Compound  Space group  Case  Method  Remark  Result
unmodified gold (111)  -  ordered monolayer of the carboxylic acid C12H22O2 (R-COOH → RCOO* + ½ H2, R = undec-10-enyl), packing density 3.92 molecules/nm², 2 per supercell  r²SCAN+rVV10 on rev-vdW-DF2 geometries  this kind of calculation missed its lab check; such changes were mostly too negative; without the herringbone reconstruction  work function change upon coating -0.46 eV
β-trisilicon tetranitride  P6<sub>3</sub>/m  silver incorporated on the silicon sublattice, charge +1, spin 2, about Cs symmetry, nucleus: Si with 4 N at 1.71 to 1.74 Å, 4.14 Å from the atom with the most spin, mean of 2 alike  DD-PBE0 on HSE06 geometries  the ground state is unsure; the isotropic part lacks core polarization  A<sub>iso</sub>(²⁹Si) 5.29 MHz; anisotropic part b of the silicon-29 hyperfine interaction (where A∥ = a + 2b) -0.29 MHz
the reaction H2* + Br* → HBr* + H* on Mo5Si3(110)  -  -  non-spin-polarized r²SCAN+rVV10//rev-vdW-DF2  the same calculation in rev-vdW-DF2 missed its lab check; these minima needn't be the lowest  forward activation energy from the local minimum immediately preceding the transition state 0.808 eV; reverse reaction barrier, E<sub>b</sub>,rev, from the minimum reached by downhill relaxation from the TS to the product side 0.468 eV
reconstructed F-terminated a-SiO<sub>2</sub> surface  -  one impact of a neutral 5 eV O atom, incidence along the surface normal, lateral distance 0.56 Å to the F atom 1.4 Å below the top and 0.92 Å to the Si atom 2.3 Å below the top, slab temperature 0 K, at peak projectile force  r²SCAN molecular dynamics  one trajectory, not a mean; a learned potential made the glass  force on the bombarding species 13.0 eV/Å; projectile–nearest F distance 1.24 Å; depth of the impinging particle referenced to the topmost atom of the host (positive downwards) 1.50 Å
bixbyite indium sesquioxide  Ia-3  gold incorporated on the indium sublattice, In site, CN = 6 (O), d<sub>avg</sub> = 2.18 Å, M = 1 μB (q = +1), 0 μB (q = 0), metastable at q = 0  r²SCAN  one charge is never the lowest (negative U); this method missed its lab check  (0/+1) thermodynamic transition level above the valence band edge 1.15 eV; (0/+1) thermodynamic transition level below the conduction band edge 0.51 eV
amorphous indium-gallium oxide (3:1 In:Ga)  -  O atom (bonded to 2 In and 2 Ga; 3.43 Å from the defect) at an O vacancy with one H 3.2 Å away (charge -1; as H on metal; the missing O was bonded to 4 In; the metals nearest to the vacant site are In at 1.8 Å, In at 1.8 Å, In at 2.4 Å, In at 3.8 Å and In at 3.8 Å)  r²SCAN  not checked against measurements; a learned potential made the glass; metals trap two of the electrons, and in HSE06 such forms are almost never as stable as charge +1; without the cell's charged background, about 0.2 eV higher per unit of positive charge; with the core hole its sign may differ  initial-state O 1s core-level binding energy shift relative to the O average in the defect-free film 0.73 eV; ΔE<sub>B</sub>(O 1s, initial state) with respect to the same site in the defect-free cell -0.19 eV
rutile titanium(IV) oxide  P4<sub>2</sub>/mnm  technetium incorporated on the titanium sublattice, N↑ − N↓ equivalent to 3 μB at q = 0 and 2 μB at q = -1  DD-r²SCAN  depends on the cell's size; the host also self-traps holes; from an extrapolated curve; such barriers missed their lab check, and real ones can be far lower  hole capture barrier from Marcus theory (initial charge state -1) 1.50 eV
cleavage of the Si–H bond in SiH<sub>2</sub>(OH)-H by aqueous HF  -  3 extra explicit H2O, [etchant] = 1 M, associative pathway  ωB97M-V/C-PCM//B3LYP-D4  this method missed its lab check  relative Gibbs energy of the pre-reactive complex (25 °C, separated reactants as zero) 16.5 kJ mol⁻¹; G<sub>rel</sub> of the intermediate (adduct, 25 °C, separated reactants as reference) 61.6 kJ mol⁻¹; free energy of the second transition state (Si–H bond breaking and hydrogen transfer) with respect to the isolated reactants at 25 °C 68.0 kJ mol⁻¹; Gibbs energy ΔG of the post-reactive complex relative to the reactants at infinite separation (25 °C) -86.3 kJ mol⁻¹
corundum (aluminium oxide)  -  calcium incorporated on the aluminum sublattice neighboring germanium incorporated on the aluminum sublattice, charge +1, spin 1/2, about C1 symmetry, nucleus: O with 3 Al at 1.86 to 1.94 Å, 1 O at 2.12 Å and 1 Ca at 2.14 Å, 2.12 Å from the atom with the most spin  DD-PBE0 on HSE06 geometries  -  isotropic ¹⁷O HFCC -76.5 MHz; axial component of the ¹⁷O hyperfine tensor, (A∥ − A<sub>iso</sub>)/2 -73.2 MHz; ¹⁷O C<sub>Q</sub> -6.82 MHz; Voronoi atomic spin population ρ 0.434 electrons
O dangling bond with one Si back-bond near the SiO<sub>2</sub>/Si<sub>0.75</sub>Ge<sub>0.25</sub>(110) interface, with the Si<sub>0.75</sub>Ge<sub>0.25</sub> strained to Si  -  5.7 Å into the amorphous SiO2 from interface 1, total charge 0, reaction: O-H + H′2 → O-H′ + HH′  HSE  one path at one site in one model; this method missed its lab check  forward energy barrier 2.80 eV; E<sub>a</sub>,rev 2.80 eV; ΔE<sub>rxn</sub> 0.00 eV
Ni2Al3  P-3m1  Cu migration by the vacancy mechanism, on Al's site, paired with a vacancy of Al, rich limits set by the pure elements or spontaneous vacancies, ignoring other compounds  optB86b-vdW on r²SCAN geometries  the same calculation in r2SCAN missed its lab check; diffusion in real samples may be far faster  activation energy of diffusion with equilibrium vacancies, Ni-rich 2.89 eV; activation energy of diffusion with equilibrium vacancies, Al-rich 3.92 eV
hafnium(IV) silicate  I4<sub>1</sub>/amd  manganese incorporated on the hafnium sublattice, N↑ − N↓ equivalent to 3 μB at q = 0 and 4 μB at q = -1  HISS  from an extrapolated curve; such barriers missed their lab check, and real ones can be far lower  classical hole capture barrier at charge -1 from the configuration coordinate diagram 0.01 eV